First-principles data

the gas-phase dissociation SnMe3(NiPr2)⁺ → SnMe3⁺ + NiPr2 / ωB97M-V//ωB97X-D3(BJ) (remark: not checked against measurements) / dissociation energy at 0 K 2.22 eV
gas-phase dissociation Hf(iPr)(NMe2)3⁺ → Hf(NMe2)3 + iPr⁺ / ωB97M-V//ωB97X-D3(BJ) (remark: not checked against measurements) / dissociation energy at 0 K 3.41 eV
gas-phase dissociation P(NEtMe)2(OH)⁺ → P(NEtMe)2 + OH⁺ / ωB97M-V//ωB97X-D3(BJ) (remark: not checked against measurements) / dissociation energy at 0 K 9.98 eV
gas-phase dissociation PtCpMe3⁻ (rearranged) → PtMe3 + Cp⁻ / ωB97M-V//ωB97X-D3(BJ) (remark: not checked against measurements) / dissociation energy at 0 K 1.77 eV
gas-phase dissociation BMe2(SiMe3)⁻ → BMe2 + SiMe3⁻ / ωB97M-V//ωB97X-D3(BJ) (remark: not checked against measurements; more diffuse functions might bind the anion more; the ion is at best metastable) / dissociation energy at 0 K 2.68 eV
gas-phase dissociation YCp2H⁺ (rearranged) → YCpH⁺ + Cp / ωB97M-V//ωB97X-D3(BJ) (remark: not checked against measurements) / dissociation energy at 0 K 2.97 eV